Formula  Space group  System  Method  Remark  Result
aqueous reaction Si(NH2)2F-NHSiH3 + H3PO4 + H3O⁺ (Si–N cleavage, silicon nitride cluster model)  -  3 extra explicit H2O, [preassociated etchant] = 1 M, associative alternative to the lowest-energy path found  r2SCAN-D4/SMD//B3LYP-D4  this method missed its lab check; ωB97M-V's Si-N barriers are far below those from measured etch rates  Gibbs energy barrier at 25 °C (largest rise from the reactants or any minimum reached first) 48.1 kJ/mol
isolated Cr⁰–In⁰ atom pair  -  lowest potential curve found, separated-atom asymptote set to zero  scalar-relativistic CCSD(T)  not checked against measurements  interaction energy (0.3 Å apart) 7642.3 eV; interaction energy (0.35 Å apart) 5144.2 eV; interaction energy (0.4 Å apart) 3594.8 eV; interaction energy (0.45 Å apart) 2596.8 eV; interaction energy (0.5 Å apart) 1925.1 eV; interaction energy (0.6 Å apart) 1048.0 eV
amorphous SiO2 with 4.1 OH/nm²  -  full inhibitor layer of 1,2,4-triazole (bound by triazole + OH* → C2H2N3* + H2O), supercell area 1.45 nm², surface density 3.4 molecules per nm²  optB88-vdW//r2SCAN+rVV10  r2SCAN+rVV10 missed its lab check on layers' densities and losses; one patch of a glass that a learned potential made; the full layer is unfavourable at 200 °C and 100 Pa; the slab has a lower form; this layer may not form  mean reaction energy per molecule 0.38 eV; reaction energy of putting back the most weakly held molecule 0.50 eV
titanium disilicide (TiSi2)  #70  boron interstitial, B incorporated from B2H6 with loss of H2, at its preferred site coordinated to 4 Si and 2 Ti  PBEsol on rescaled r2SCAN geometries  not checked against measurements  solution energy (without zero-point energy) 0.67 eV; solution energy (with zero-point energy from r2SCAN) 0.34 eV